First-principles data

Substitutional platinum (Pt_Si) in Si (silicon) (charge -1, spin 1/2, about C1 symmetry, nucleus: Si with 4 Si at 2.34 to 2.36 Å, 3.86 Å from the atom with the most spin) was studied in r2SCAN on HSE06 geometries (remark: not the lowest state that a search found; the ground state is unsure; the isotropic part lacks core polarization), where its isotropic ²⁹Si hyperfine coupling a equals -35.3 MHz and its axial ²⁹Si hyperfine coupling b (A∥ = a + 2b) equals -3.66 MHz.
Within r2SCAN on HSE06 geometries, C on Si's site next to C on Si's site in beta-Si3N4 (space group P63/m) (charge +1, spin 1/2, about Cs symmetry, nucleus: Si with 4 N at 1.71 to 1.77 Å, 3.95 Å from the atom with the most spin, mean of 2 alike) (remark: the isotropic part lacks core polarization) is found to have an isotropic ²⁹Si hyperfine coupling a of -3.22 MHz and an axial ²⁹Si hyperfine coupling b (A∥ = a + 2b) of -0.78 MHz.
Within DFT-HSE06, a defect pair of the oxygen vacancy and the oxygen vacancy (V_O–V_O) in quartz (silica) (space group P3221) (charge +1, spin 1/2, about C1 symmetry, nucleus: Si with 4 O at 1.58 to 1.81 Å, part of the defect, 4.85 Å from the atom with the most spin) (remark: this charge is never the stable one; the isotropic part lacks core polarization) is found to have an isotropic ²⁹Si hyperfine coupling a of 0.10 MHz and an axial ²⁹Si hyperfine coupling b (A∥ = a + 2b) of -0.17 MHz.
The carbon vacancy (V_C) in 4H-silicon carbide (4H polytype, charge +1, spin 1/2, on the quasi-cubic site of C, about Cs symmetry, nucleus: Si with 4 C at 1.88 to 1.90 Å, 3.03 Å from the atom with the most spin, mean of 2 alike) was studied in DD-PBE0 on HSE06 geometries (remark: the isotropic part lacks core polarization), where its isotropic ²⁹Si hyperfine coupling a equals -14.7 MHz and its axial ²⁹Si hyperfine coupling b (A∥ = a + 2b) equals -1.69 MHz.
Within DFT-HSE06, O on N's site next to a vacancy of N in Si2N2O (space group Cmc21) (charge +1, spin 1/2, about C1 symmetry, nucleus: Si with 1 O at 1.62 Å and 3 N at 1.71 to 1.73 Å, 3.0 Å from the atom with the most spin) (remark: this charge is never the stable one; the isotropic part lacks core polarization) is found to have an isotropic ²⁹Si hyperfine coupling a of -19.3 MHz and an axial ²⁹Si hyperfine coupling b (A∥ = a + 2b) of -1.60 MHz.